crystal  symmetry  system  method  remark  result
I-loss channel forming Mn(CO)⁻ in DEA to gaseous MnI(CO)  -  -  B2GP-PLYP-D3(BJ)//ωB97X-D3(BJ)  not checked against measurements; spin-contaminated  0 K thermochemical limit for the reaction 2.48 eV
bare Co(0001)  -  C atom (in C8H10O2Ru; bonded to 3 H and C; one of 2 alike) of the adsorbed product of the step Ru(dmbd)(CO)3 → Ru(dmbd)(CO)2* + CO* (dmbd = 2,3-dimethylbutadiene), coverage 1.19 per nm²  RPBE ΔSCF on r²SCAN+rVV10 geometries  its lab check passed, but had no case like this; the product may have lower forms  BE(C 1s) relative to the Fermi edge with single-line experimental calibration 284.49 eV
the aqueous cleavage of the Si-H bond of Si(SiH3)2(OH)-H (a cluster model of silicon) by F⁻  -  3 further explicit waters, etchant at 1 mol/L, associative path  LC-ωPBE-D3(BJ)/SMD//B3LYP-D4  this method missed its lab check  reactant-complex free energy at 25 °C, referenced to the free reactants 24.3 kJ mol⁻¹; free energy of the Si–F bond-forming transition state TS1 relative to the isolated reactants at 25 °C 52.1 kJ mol⁻¹; free energy ΔG of the reaction intermediate referenced to infinitely separated reactants (adduct, 25 °C) 40.3 kJ mol⁻¹; TS2 free energy referenced to the infinitely separated reactants (Si–H bond rupture and 2-fold H transfer, 25 °C) 91.6 kJ mol⁻¹; Gibbs free energy change from the separated reactants to the product complex at 25 °C -26.8 kJ mol⁻¹
monoclinic gallium sesquioxide (Ga<sub>2</sub>O<sub>3</sub>)  C2/m  β-gallia type, b < c < a setting, β = 104°, biaxially strained with ε<sub>xx</sub> = ε<sub>yy</sub> ≥ 0 and σ<sub>zz</sub> = 0, z normal to (100)  r2SCAN meta-GGA  on a k-mesh that may miss the band edges; past the first instability in r2SCAN  calculated band-gap energy under 8% equibiaxial strain 2.45 eV; calculated band-gap energy under 8.6% equibiaxial strain 2.43 eV; calculated band-gap energy under 9% equibiaxial strain 2.43 eV; calculated band-gap energy under 9.2% equibiaxial strain 2.42 eV; calculated band-gap energy under 9.5% equibiaxial strain 2.38 eV; calculated band-gap energy under 10% equibiaxial strain 2.26 eV
[Sr(SO<sub>4</sub>)(H<sub>2</sub>O)<sub>7</sub>] species in an aqueous medium  -  dodecahedral, singlet, ligand bound by 1 sulfuryl O; ligand, in any protonation state: sulfate  ωB97M-V/SMD//B3LYP-D4 with no outer waters  -  highest occupied orbital eigenvalue ε<sub>H</sub> -9.703 eV; orbital energy of the possibly diffuse LUMO 0.372 eV; continuum solvation energy -376.0 kJ mol⁻¹; electric dipole moment 32.16 D
pristine amorphous InGaZnO<sub>4</sub>  -  etch step *InF + HF(g) → *InF-F + H (on 1 O) (HF splitting its H-F bond; once the site has reacted with 1 HF), at a site with one In that starts bonded to O at 1.98, O at 2.07, O at 2.15, O at 2.56 and F at 2.09 Å, 1.16 nm² cell  r²SCAN+rVV10  one patch of a glass that a learned potential made  length of the newly formed In–F bond in the product 1.96 Å
the reaction AlH(CH3)2* → AlH(CH3)* + CH3* on Al-terminated θ-CuAl2(001) precovered with 21.9 Cu per nm²  -  1.46 nm² cell  RPBE//rev-vdW-DF2  the surface itself rearranges; a bond is so stretched that an adsorbate may be little more than its pieces; the layer rearranges into a lower form than its reference; an adsorbed state may be short-lived; the layer has a lower arrangement that the search missed; counts from the reactant's rearranged layer; the top may be too high, as its layer is in a higher form than the reactant's; the layer is metastable  transition-state energy relative to the separately adsorbed products 0.21 eV
SiH(NMe2)3 adsorbed on Ge(100)-(2×1), with one H on each dimer atom  -  intact molecule, surface coverage 0.78 nm^-2  HSE06-D3//r²SCAN+rVV10  not checked against measurements  binding energy to the surface (negative if bound) -0.77 eV
clean RuAl(110)  -  surface Ru atom (bonded to 6 Al and 4 Ru, and to C of the adsorbate; 0.1 Å above the adsorbate-free surface's top heavy atom; one of 2 alike) beside reacted HfCp(NMe2)3 (split into C11H22HfN3 (on Al and Ru) and H (on Ru)), coverage = 1.00/nm2  RPBE ΔSCF on r²SCAN+rVV10 geometries  its lab check passed, but had no case like this; other products may be lower  Ru 3d5/2 CLS relative to the substrate component -0.07 eV
bare Cu(111)  -  tetrakis(tert-butoxo)hafnium adsorbed on a full inhibitor layer of ethanol (bound by EtOH → C2H5O* + ½ H2; 4.7 per nm²), less one molecule per cell,, 1.48 nm² cell  transition-state theory on r²SCAN+rVV10  not checked against measurements; with estimated vibrations  Arrhenius E<sub>des</sub> for intact molecular desorption at 250 °C 0.86 eV; log10 A (s⁻¹), molecular desorption, 250 °C 20.8; log10 of the first-order rate constant for molecular desorption in s⁻¹ at 150 °C 10.6; log10 of the first-order rate constant for molecular desorption in s⁻¹ at 250 °C 12.6
one sodium atom on an unsupported, defect-free hexagonal bilayer of SiO<sub>2</sub>  -  -  RPBE on r²SCAN+rVV10 geometries  not checked against measurements  E<sub>b</sub> for penetration through the sheet, from the landing site 0.84 eV
O interstitial at the coincidence-site-lattice interface between tetragonal WSi<sub>2</sub>(110) and N-terminated TiN(111)  -  Γ = 1/0.71 atoms/nm², 4:9 interface supercell, twisted by 0.2°, TiN lattice strained 1.2% and 0.4%  GGA-PBEsol  not checked against measurements; an idealized interface, with no sites tried inside the TiN  most negative segregation energy from an interstitial site in bulk WSi<sub>2</sub> (negative if segregation is favoured) -3.91 eV
reaction of adsorbed N(CH<sub>3</sub>)<sub>2</sub> with adsorbed H<sub>2</sub>O to form adsorbed HN(CH<sub>3</sub>)<sub>2</sub> and OH on W(110)  -  -  RPBE//rev-vdW-DF2  not checked against measurements  Δ<sub>r</sub>E for separately adsorbed species -0.58 eV
a-InGaZnO (In:Ga:Zn = 1:3:2)  -  Ga atom (bonded to 5 O; to 4 O without the defect; 2.76 Å from the defect) at interstitial H (charge -1; as H on metal; nearest metals Ga at 1.6 Å, Ga at 2.4 Å, Zn at 2.4 Å, Ga at 2.8 Å and Zn at 2.9 Å)  HSE06 on r²SCAN geometries  such values missed their lab check; a learned potential made the glass; usually not the lowest form at this charge; includes a lasting rearrangement of the glass  gallium-71 quadrupolar coupling C_Q 22.5 MHz
one F atom on free-standing pristine monolayer 1H-WS2  -  -  r²SCAN+rVV10  r2SCAN+rVV10 missed the one such barrier measured; the atom probably desorbs more easily than it passes  ΔE‡ for passage through the sheet (from the landing site) 3.54 eV
amorphous In-Ga-Zn oxide (In:Ga:Zn = 2:2:1)  -  In atom (with a share of the trapped electrons; neighbours O at 2.11, 2.21, 2.27 and 2.27 Å; nearest metal Ga at 2.58 Å; 4.55 Å from the defect) at interstitial H (charge -1; as a hydroxyl; nearest metals Zn at 2.4 Å, Ga at 2.5 Å, In at 2.5 Å, In at 3.0 Å and Ga at 3.2 Å)  HSE06 on r²SCAN geometries  such values missed their lab check, which had only other elements; a learned potential made the glass; it may ionize in a larger cell; metals trap two of the electrons, and in HSE06 such forms are almost never as stable as charge +1  ¹¹⁵In NMR quadrupolar coupling parameter C_Q -360 MHz; EFG asymmetry parameter η 0.47
vacuum-separated HfO<sub>2</sub> (100) slab containing 6 cation planes and constructed from the non-centrosymmetric orthorhombic structure (space group Pca2_1)  -  polar c axis, coverage of 1 NH<sub>3</sub> per 25 Å² on each face  r²SCAN on r²SCAN+rVV10 geometries  not checked against measurements  surface energy γ (mean of both faces, relative to the crystal and free NH3 at 0 K) 0.94 J/m^2; ΔE vs. bulk m-phase (P21/c) and free NH<sub>3</sub> at 0 K 308.9 meV per cation; relative energy of the parent bulk polymorph, referenced to bulk monoclinic P21/c 61.7 meV per cation; adsorption energy per NH<sub>3</sub> relative to the bare film (negative if favorable) -1.200 eV
vacuum-separated ZrO<sub>2</sub> (111) slab containing 5 cation planes and constructed from the non-centrosymmetric orthorhombic structure (space group Pca2_1)  -  polar axis along c, each face with 4 extra O in peroxide form per 46 Å² surface cell  r²SCAN+rVV10  not checked against measurements; rough  energy of an S = 1 state with respect to the S = 0 state 3.2 eV
amorphous Hf2Si2O5N2  -  reaction Si-N + HF → Si-F + H-N of one molecule with one Si-N bond, at one 1.78 Å bond picked for a low transition state and for a low product, with the attacked Si bonded to 3 O and 1 N, and the leaving N to 3 Si at angles of 116° and 120° to the bond  PBE0-D3(BJ) on r²SCAN+rVV10 geometries  the same calculation in r2SCAN+rVV10 missed its lab check on reaction energies; a learned potential made the glass; the search is unsure in glasses with a metal; the molecule splits at another bond first  overall reaction energy from the free gas molecule and guest-free glass to the product (negative if downhill) -2.47 eV
a 2-atom Co cluster on Si(111), with one CH3 on each top Si atom  -  lowest form found, unreacted with the surface  r²SCAN+rVV10  this method missed its lab check; may include a change of the surface itself; an atom lies within the surface; a much lower form may have been missed; the flat form isn't level; the reference is hcp Co, though this method puts fcc lower  ΔE per atom relative to bulk metal 1.44 eV
atomic N adsorbed on β-Si3N4(0001) with 6.0 F and 6.0 NH per nm²  -  adsorbate loading of 0.67 per nm²  HSE06-D3//r²SCAN+rVV10  not checked against measurements; a bond of the surface opens  binding energy to the surface (negative if bound) -1.38 eV; adsorption energy referenced to half a gas-phase N<sub>2</sub> molecule 3.52 eV
HNMe2 adsorbed on bare rutile SnO2(110)  -  intact molecule, surface coverage 0.78 nm^-2  ωB97M-V//r²SCAN+rVV10  depends on the slab's thickness  binding energy to the surface (negative if bound) -2.48 eV
monoclinic (P21/c) ZrO2 with Al on 12.5% of the cation sites and compensating vacancies on 3.12% of the O sites  -  stress-free, one quasi-random Zr28Al4O62 cell  HSE06 on r²SCAN+rVV10 geometries  not checked against measurements  calculated band-gap energy (counting any defect levels) 5.26 eV
isolated system of one neutral chlorine atom and one neutral arsenic atom  -  lowest-lying state found, classical elastic scattering, repulsive part of the interaction, vs. relative kinetic energy  scalar-relativistic Hartree-Fock  not checked against measurements  transport cross-section σ<sub>tr</sub> at E = 100 eV 3.75 Å²; transport cross-section σ<sub>tr</sub> at E = 300 eV 2.15 Å²; transport cross-section σ<sub>tr</sub> at E = 1000 eV 1.06 Å²; transport cross-section σ<sub>tr</sub> at E = 3000 eV 0.508 Å²